Calculated properties

Calculations on lone Ag adatom on a suspended 1H-MoS2 sheet, one layer thick, where the three S columns around one ring are vacant (at its landing site) with r²SCAN+rVV10 yield a Bader charge of Ag of 0.01 e, a Hirshfeld moment of Ag of 0.02 μB, a net spin moment of 1 μB and a shortest Ag-Mo distance of 2.75 Å.